Crystal & Space group & Case & Functional & Remark & Result \\
\hline
ordered Hf$_{0.5}$Zr$_{0.5}$O$_{2}$ & P2$_{1}$, monoclinic & $\mathrm{F_{O}}$ defect, ordered alloy, 2a site coordinated by 2 Zr, 1 Hf and 1 O at an average distance of 2.21 Å & DD-RSH-CAM & - & nearest-neighbor F-Zr distance (charge state +1) 2.15 Å; Δr(F) from the lattice site, q = +1 0.05 Å; nearest-neighbor F-Zr distance (charge state 0) 2.20 Å; Δr(F) from the lattice site, q = 0 0.02 Å; nearest-neighbor F-Zr distance (charge state -1) 2.16 Å; Δr(F) from the lattice site, q = -1 0.55 Å \\
clean (010)-oriented NiSi surface (Pnma convention, b shorter than a and c) & - & surface Ni atom (bonded to 4 Si, and to C and Al of the adsorbate; 0.4 Å above the adsorbate-free surface's top heavy atom) beside intact adsorbed AlEt3, surface coverage 0.89 nm⁻² & r²SCAN ΔSCF on r²SCAN+rVV10 geometries & its lab check passed, but had no case like this; the thin slab distorts; the surface is metastable, as it has a lower form; at best metastable, as a reacted form is lower & Ni 2p3/2 binding energy shift relative to the substrate peak -0.52 eV; initial-state component of the Ni 2p3/2 binding energy shift with respect to the substrate line -0.50 eV; ΔBE_final(Ni 2p3/2) vs. substrate peak -0.02 eV \\
Mg,O-codoped wurtzite AlN with 8.33% of the cation sites occupied by Mg and 8.33% of the anion sites by O & - & fully relaxed Al$_{44}$Mg$_{4}$N$_{44}$O$_{4}$ supercell, one special quasi-random structure & HSE06 hybrid DFT & the same calculation in r2SCAN+rVV10 missed its lab check & piezoelectric coupling coefficient k$_{t}$^2 8.4 % \\
gas-phase reaction SiCl2(PMe3) → SiCl2 + PMe3 & - & - & a collision-limit estimate on ωB97M(2)//PBE0-D3(BJ) & not checked against measurements & log₁₀ of the upper-bound high-pressure-limit rate coefficient in s⁻¹ at 200 °C 6.8; log₁₀ of the upper-bound high-pressure-limit rate coefficient in s⁻¹ at 300 °C 8.8; log₁₀ of the upper-bound high-pressure-limit rate coefficient in s⁻¹ at 400 °C 10.2 \\
silicon & Fd-3m, cubic & indium replacing silicon at the Shockley partial of 30° character, Burgers vector 1/6⟨112⟩, line along ⟨110⟩, glide plane (111), core structure: glide set, with its core atoms paired along the line, one defect per 15.4 Å of line & HSE06 on r²SCAN geometries & not checked against measurements & equilibrium charge state q at the dislocation core for E$_{F}$ = E$_{VBM}$ + E$_{g}$/2 -1 e; lowest-formation-energy charge state in the bulk crystal, E$_{F}$ at midgap -1 e; charge transition level ε(0/-1) at the dislocation core, relative to the bulk VBM 0.35 eV; (0/-1) transition level above the bulk valence band maximum for the defect in bulk material 0.13 eV \\
free-standing (101)-cut membrane of rutile-structured SnO$_{2}$ (P42/mnm) comprising 5 cationic layers & - & uncovered surfaces & r²SCAN+rVV10 & not checked against measurements; rough & energy of an S = 1 state with respect to the S = 0 state 2.6 eV \\
aqueous conversion of [Ce(HO2)2(H2O)5]²⁺ (distorted tricapped trigonal prismatic, singlet, ligand bound by 2 O and 2 OH, protonated at coordinated O ×2) to [Ce(HO2)2(H2O)4]²⁺ (dodecahedral, singlet, ligand bound by 2 O and 2 OH, protonated at coordinated O ×2) & - & balanced by liquid water; ligand, in any protonation state: peroxide & LC-ωPBE-D3(BJ)/SMD//B3LYP-D4 with no outer waters & not checked against measurements & ΔG⦵ at 25 °C -5.8 kJ/mol \\
cluster of 2 Pd atoms on Ru(0001) & - & lowest-energy isomer identified, without surface reaction & r²SCAN+rVV10 & this method missed its lab check & energy released per atom when isolated adatoms aggregate into the cluster (positive if exothermic) 0.12 eV; single-atom removal energy, referenced to an isolated adatom on the surface 0.23 eV; E$_{b}$/n relative to isolated gas-phase atoms (positive = bound) 4.22 eV \\
CH$_{3}$C(CH$_{3}$)O on the N/Ti-terminated (100) surface of TiN & - & - & r²SCAN+rVV10//rev-vdW-DF2 & the same calculation in rev-vdW-DF2 missed its lab check & binding energy to the surface (negative if bound) -1.32 eV; formation energy relative to CH$_{4}$(g), H$_{2}$O(g) and H$_{2}$(g) 1.92 eV \\
B at the Σ9 (221)[1-10] symmetric tilt boundary in body-centred cubic Mo & - & interstitial solute, areal density 1.12 nm⁻² & LAK + Landauer transport & the same calculation in r2SCAN missed its lab check on pure metals' clean boundaries; may not be converged & ΔRA relative to the clean boundary 0.091 fΩ m²; RA 1.03 fΩ m²; average electron reflection coefficient 54.4 %; specific Landauer conductance (per unit area) 0.5253 ×10¹⁵ S/m² \\
palladium–indium neutral-atom pair in isolation & - & lowest electronic state found, head-on collision, vs. center-of-mass energy & scalar-relativistic ωB97M-V & not checked against measurements & apsis of the collision at 1000 eV 0.709 Å; apsis of the collision at 3000 eV 0.512 Å \\
a-InGaZnO$_{4}$ & - & O atom (bonded to 1 In, 1 Ga and 1 Zn; 2.71 Å from the defect) at an O vacancy holding one H (charge -1; as H on metal; the missing O was bonded to 2 Ga and 1 Zn; nearest metals Ga at 1.6 Å, Zn at 1.6 Å, Ga at 1.9 Å, Zn at 3.6 Å and Ga at 3.8 Å) & LAK on r²SCAN geometries & such values missed their lab check; a learned potential made the glass; metals trap two of the electrons, and in HSE06 such forms are almost never as stable as charge +1; includes a lasting rearrangement of the glass & ¹⁷O quadrupole coupling C_Q (eQV_zz/h) 3.05 MHz \\
Al substituting for Mo at the (112)[1-10] symmetric tilt grain boundary in C11b MoSi2 & - & 1.22 solute atoms per nm² & DFT (PBEsol) & not checked against measurements & segregation energy relative to the equivalent site in bulk MoSi$_{2}$ (negative if bound), most stable site -1.45 eV \\
coherently strained Nb on Rh(111) & - & 2 ML thick & r²SCAN+rVV10 & the slab's magnetism may be an artefact & electronic work function (EWF) 5.32 eV; shortest adlayer–Rh(substrate) interatomic distance, first adlayer 2.74 Å; net Bader charge per atom of the first layer 0.41 e; absolute value of the Hirshfeld-projected spin moment per atom, top layer 0.00 Bohr magnetons; top-layer d-band center, ε$_{d}$ − E$_{F}$ 0.93 eV \\
SrBi$_{3}$ & Pm-3m, cubic & r²SCAN geometry & DFT (PBEsol) & without dispersion, so weakly bound layers or chains may lie too far apart & average carrier speed at the Fermi level 10.8 ×10⁵ m/s \\
cobalt–lead neutral-atom pair in isolation & - & most stable electronic state found within the spin-unrestricted approach & scalar-relativistic r²SCAN & - & net unpaired electron count at an internuclear distance of 0.8 Å 3; net unpaired electron count at an internuclear distance of 0.9 Å 3; net unpaired electron count at an internuclear distance of 1 Å 3; net unpaired electron count at an internuclear distance of 1.1 Å 3; net unpaired electron count at an internuclear distance of 1.2 Å 3; net unpaired electron count at an internuclear distance of 1.3 Å 1 \\
SiO$_{2}$ (amorphous, Si-CH$_{3}$ coverage 4.1 nm⁻²) & - & C atom (in a molecule with no bond to the surface; bonded to 3 H and C) of intact adsorbed BuPO3H2, surface coverage 0.69 nm⁻² & PBEsol ΔSCF on r²SCAN+rVV10 geometries & its lab check passed, but had no case like this; one small patch, and a learned potential made the glass & C 1s XPS binding energy referred to the vacuum level of the surface before adsorption and calibrated to a single measured peak 289.58 eV \\
a-Al$_{2}$O$_{3}$ with 7.2 F/nm² & - & ligand transfer F* + Hacac → acac* + HF, which hands acac to a top Al atom (originally bonded to 2 O and 2 F), surface unit cell of 1.11 nm² & rev-vdW-DF2//r²SCAN+rVV10 & not checked against measurements; one patch of a glass that a learned potential made; the surface is metastable, as it has a lower form & adsorption energy E$_{ads}$ prior to reaction, with negative values for exothermic adsorption -1.58 eV; E$_{rxn}$, isolated reactants to isolated products -0.45 eV; E(adsorbed products) − E(separated reactants) -0.34 eV; E$_{des}$ of the gaseous product -0.10 eV; ΔE$_{r}$ between separated reactants and separated products, surface in its lowest-lying structure found -0.60 eV \\
C$_{2}$H$_{5}$ on CoAl(110) with mixed Al/Co termination & - & 0.91 nm² surface supercell & RPBE//rev-vdW-DF2 & not checked against measurements & mean formation energy per adsorbate at 7.7 per nm², against CH$_{4}$(g) and H$_{2}$(g) 2.52 eV; mean formation energy per adsorbate at 8.8 per nm², against CH$_{4}$(g) and H$_{2}$(g) 2.80 eV \\
IrAl (111) surface & Pm-3m, cubic & outer planes as cut: Al/Ir/Al/Ir at depths of 0.0/0.9/1.7/2.6 Å & optB88-vdW//rev-vdW-DF2 & not checked against measurements & surface formation energy (at mid-range chemical potentials) 1.83 J/m^2 \\
TiSi2 & Fddd & with a the shortest axis and c the longest & RPBE + defect scattering theory & not checked against measurements; this defect holds the excess only below a site fraction of about 7e-10 at 400 °C & ρ$_{0}$ per at.% excess Si (dilute limit, Ti vacancies) 49.6 μΩ-cm \\
P42/nmc-phase Hf$_{0.5}$Zr$_{0.5}$O$_{2}$ whose cation sites are 12.5% Sc and whose O sites are 3.12% vacant, the vacancies compensating the dopant & - & ε$_{xx}$ = ε$_{yy}$ = -2% referred to the polar phase's (001) plane, this phase's own lowest-energy orientation, one SQS realization, Hf$_{14}$Zr$_{14}$Sc$_{4}$O$_{62}$ & r²SCAN+rVV10 & not checked against measurements & mean optical dielectric constant 4.88 \\
Ta$_{2}$AlC MAX phase & P6$_{3}$/mmc, hexagonal & - & RPBE + Boltzmann transport & the same calculation in r2SCAN missed its lab check & electron-phonon resistivity at 295 K along [100] 10.7 μΩ-cm; electron-phonon resistivity at 295 K along [001] 52.4 μΩ-cm; direction-averaged phonon-limited resistivity at 295 K 14.6 μΩ-cm \\
gas-phase electron-impact dissociative ionization In(OH)$_{2}$ + e⁻ → OH⁺ + In(OH) + 2e⁻ & - & - & PBE0-D3(BJ)//ωB97X-D3(BJ) & not checked against measurements & thermochemical threshold at 0 K 14.68 eV \\
molybdenite (molybdenum disulfide) & P6$_{3}$/mmc, hexagonal & $\mathrm{K_{Mo}}$ defect & G0W0 from r²SCAN + r²SCAN+rVV10 relaxation energies & not converged with the cell's size; a lower state may be missing; not checked against measurements & (-/2-) charge transition level above the VBM 0.67 eV \\
dissociative ionization of gaseous WCl$_{2}$(NH$_{2}$) into WCl(NH$_{2}$) + Cl⁺ + 2 e⁻ by electron impact & - & - & ωB97M-V//ωB97X-D3(BJ) & not checked against measurements; a ground state's spin is unsure & thermochemical threshold at 0 K 17.63 eV \\
Mg-Zr co-doped wurtzite AlN with 8.33% Mg and 8.33% Zr on the cation sites & - & (0001) thin film under -2% biaxial strain, one quasirandom Al$_{40}$Mg$_{4}$Zr$_{4}$N$_{48}$ supercell & r2SCAN meta-GGA & the same calculation in r2SCAN+rVV10 missed its lab check & ε$_{∞}$ perpendicular to c 4.53; electronic dielectric constant along [0001] 4.79 \\
gaseous GeCl4(NHMe2) & - & name: tetrachloro(dimethylamine)germanium & ωB97X-D3(BJ) & - & largest Cl–Ge–N bond angle 179 deg \\
reaction Ta(CH3O)5(g) + 2 SiH3N(CH3)2(g) → TaSi2(s) + 2 CH3NCH2(g) + 5 CO(g) + 23/2 H2(g) & - & - & ωB97M-V with measured sublimation enthalpies and rev-vdW-DF2's formation energy of the solid & this method missed its lab check & Δ$_{r}$H(298 K) 9.88 eV \\
4H-silicon carbide & - & $\mathrm{Ni_{i}}$ defect, 4H polytype, charge +1, spin 1/2, about Cs symmetry, nucleus: Si with 4 C at 1.85 to 1.89 Å, 3.74 Å from the atom with the most spin & HSE06 hybrid DFT & the isotropic part lacks core polarization & Si-29 contact hyperfine constant 8.45 MHz; ²⁹Si anisotropic hyperfine parameter b (with A∥ = a + 2b) 0.21 MHz \\
Li$_{2}$AgIn & F-43m, cubic & - & r2SCAN meta-GGA & not checked against measurements & electron-phonon coupling strength λ 0.408; transport electron-phonon coupling constant λ$_{tr}$ 0.400; ω$_{log}$ 12.1 meV \\
gas-phase reaction Sn(vinyl)Cl3 → SnHCl3 + C2H2 & - & - & r²SCAN-D4//PBE0-D3(BJ) & not checked against measurements & enthalpy of activation at 298 K (one step) 339.4 kJ/mol \\